Crystal  Space group  System  Method  Calculated E_gap [eV]
Sr2VN3  C2/c  (001) slab, slab thickness = 18.3 Å  HSE06  2.64
SrMnRhGe2  I-4m2  -  OFR2  0.00
Ni5S5O3  Cm  -  HSE06  0.00
Zr4CoPt  I422  (100) slab, slab thickness = 9.7 Å  HSE06  0.00
Y3Cu4Zn2  C2/m  (110) slab, slab thickness = 11.6 Å  HISS  0.00
ScPbIO6  P312  (11-20) slab, slab thickness = 5.4 Å  HSEsol  3.45
Pd2Al  Pnma  (100) slab, slab thickness = 8.1 Å  HSE06  0.00
RbKLiAs  P2_1/m  -  WC  0.74
CaRhAsF  P4/nmm  (100) slab, slab thickness = 10.0 Å  HISS  0.00
BaPdP  P-6m2  (11-20) slab, slab thickness = 4.2 Å  HSE06  0.00
Ba2La4Sb3O2  I4/mmm  (101) slab, slab thickness = 4.8 Å  PBEsol  0.00
HfSTe  P2/m  two-dimensional (2D) nanosheet, 4 layers thick  LDA  0.00